Within r2SCAN+rVV10, with independent particles, orthorhombic Hg<sub>3</sub>Te<sub>2</sub>Se in Imm2, no. 44 is found to have an extinction coefficient κ of the film at a wavelength of 365 nm of 1.35 and a film RI at 365 nm of 2.55. defect chalcopyrite HgIn<sub>2</sub>Te<sub>4</sub> was studied in G0W0 with spin-orbit coupling, where its calculated electronic band gap equals 1.2 eV. Measurements on it find a band gap of 0.86 eV (defect chalcopyrite (uncertain), 298 K). orthorhombic Cd<sub>2</sub>BeO<sub>3</sub> in Cmc2<sub>1</sub>, no. 36 was studied in DD-r2SCANH with spin-orbit coupling, where its minimum direct energy gap less the fundamental gap with the dielectric-dependent hybrid DD-r²SCANH equals 0.20 eV. Within r2SCAN's bands fitted to HSE06's (with spin-orbit coupling), tetragonal Mg<sub>2</sub>PbSiP<sub>4</sub> in I-4, no. 82 is found to have a HSE06 band gap of the underlying bands, including spin–orbit coupling of 1.53 eV. monoclinic Mg<sub>2</sub>NiTa<sub>2</sub>O<sub>8</sub> in C2/c, no. 15 was studied in DFT (r2SCAN), where its volume equals 11 Å³ per atom. monoclinic ScGaO<sub>3</sub> in C2/m, no. 12 was studied in PBE0, where its calculated electronic band gap equals 6.1 eV. Within strained cells' levels (r2SCAN, without spin-orbit coupling), orthorhombic ordered Hg<sub>0.5</sub>Cd<sub>0.5</sub>S in Pna2<sub>1</sub>, no. 33 is found to have a deformation potential E<sub>def</sub> of the valence band of 2.3 eV. half-Heusler MgPtSb was studied in DFT (r2SCAN), where its net spin moment equals 0.0 μB/atom. The (301) surface of skutterudite BaRu<sub>4</sub>Sb<sub>12</sub> was studied in DFT (r2SCAN), where its specific surface energy equals 1.0 J/m². Within hybrid DFT (HSE06), TiSn9O20 in C2/m is found to have an E<sub>f</sub> of -1.8 eV per atom. Within G₀W₀@r2SCAN, orthorhombic SrTi<sub>4</sub>O<sub>9</sub> in Pmmn, no. 59 is found to have an onset of fast impact ionization (II) by conduction electrons in one-shot GW of 8.08 eV, a G0W0 onset energy for rapid impact ionization by hot holes of 15.2 eV, a hot-electron lifetime 15 eV above the conduction band edge (G0W0) of 0.77 fs and a calculated G₀W₀ QP energy gap taken as input to the ionization rates of 4.83 eV. Within hybrid DFT (HSE06), monoclinic Ho<sub>2</sub>C<sub>2</sub>Te in C2/c, no. 15 (remark: 4f levels left out) is found to have a calculated electronic band gap of 0.0 eV. Within DFT (r2SCAN), tetragonal Ba<sub>2</sub>SrSn<sub>2</sub>O<sub>7</sub> in I4/mmm, no. 139 is found to have a calculated electronic band gap of 2.9 eV. Within DD-RSH-CAM with spin-orbit coupling, Cd2TeSe in P-4m2 is found to have a calculated minimum direct energy gap less the fundamental gap with the dielectric-dependent range-separated hybrid DD-RSH-CAM of 0.00 eV. Within DFT (r2SCAN), monoclinic Ca<sub>2</sub>TiSnO<sub>6</sub> in P2<sub>1</sub>/c, no. 14 is found to have an E<sub>f</sub> of -3.0 eV per atom. Within r2SCAN+D4, BiCdO2Br in I4mm is found to have a minimum optical phonon frequency at q = 0 of 25 1/cm and a highest Γ-point phonon frequency including LO–TO splitting of 528 1/cm. Within vdW-DF-cx, tetragonal Li<sub>2</sub>WS<sub>4</sub> in I-42m, no. 121 is found to have a net spin moment of 0.0 μB/atom. monoclinic cobalt diphosphide in P2<sub>1</sub>/c, no. 14 was studied in DFT (r2SCAN), where its net spin moment equals 0.0 μB/atom. triclinic NiV<sub>3</sub>O<sub>8</sub> in P1, no. 1 was studied in r2SCAN+U, where its mass density equals 4.12 g/cc and its decomposition energy (negative if stable) equals 51 meV atom⁻¹. hexagonal ZrMn<sub>6</sub>Sn<sub>6</sub> in P6/mmm, no. 191 was studied in DFT (r2SCAN), where its E<sub>f</sub> equals -0.1 eV per atom. Within G₀W₀@r2SCAN, tetragonal Si<sub>2</sub>BP in I-42d, no. 122 is found to have a calculated G₀W₀ quasiparticle gap to which the spectrum is aligned of 1.07 eV and a one-shot GW band gap of 1.07 eV. Sc4Sb3Te in Cmmm was studied in DFT (r2SCAN), where its E<sub>f</sub> equals -1.2 eV per atom. orthorhombic AlSiCN in Pmc2<sub>1</sub>, no. 26 (temperature: 300, grain: 20) was studied in DFT (r2SCAN), where its r2SCAN Boltzmann-transport lattice thermal conductivity κ<sub>l</sub> along the best-conducting direction at 300 K equals 246.45 W/m·K, its average LTC at 300 K excluding isotope scattering, from r2SCAN Boltzmann transport calculations equals 219.58 W/m·K, its four-phonon contribution to the total scattering rate of heat-carrying phonons at 300 K (BTE, r2SCAN) equals 1.6 %, its r2SCAN BTE mean free path Λ<sub>50</sub> at 50% thermal conductivity accumulation at 300 K equals 351.9 nm, its lattice contribution to the thermal conductivity along a at 300 K (Boltzmann transport, r2SCAN functional) equals 246.45 W/m·K and its r2SCAN lattice thermal conductivity κ<sub>L</sub> in the b direction at 300 K from the phonon Boltzmann equation equals 199.11 W/m·K. MgMoN2 in P63/mmc (temperature: 300) was studied in hybrid DFT (HSE06), where its HSE06 BTE lattice thermal conductivity κ<sub>L</sub> in the best-conducting direction at 300 K equals 73.61 W/m·K, its average lattice thermal conductivity without isotope scattering at 300 K from the Boltzmann transport equation using HSE06 equals 73.14 W/m·K, its 4-phonon scattering normalised by total scattering for heat-transporting modes at 300 K (phonon Boltzmann equation, HSE06 hybrid DFT) equals 1.7 %, its Λ at κ<sub>cum</sub>/κ<sub>L</sub> = 0.5 (HSE06 phonon BTE, 300 K) equals 90.4 nm, its lattice contribution to the a-axis thermal conductivity at 300 K (HSE06 + BTE) equals 73.61 W/m·K and its κ<sub>ph</sub>,b (300 K, HSE06 BTE) equals 73.61 W/m·K.